At the r2SCAN+rVV10 level, polar o-ZrO2 with 6.25% of the cations replaced by Lu and 1.56% of the O sites left vacant as compensation ((001) layer under equibiaxial strain of 0%, one Zr30Lu2O63 special quasi-random cell, domain-wall-free switching through Pbcm with oxygen displaced across the cation layers) shows a volume per cation at the transition state of 33.32 Å3 and a computed bandgap (at the transition state) of 3.51 eV.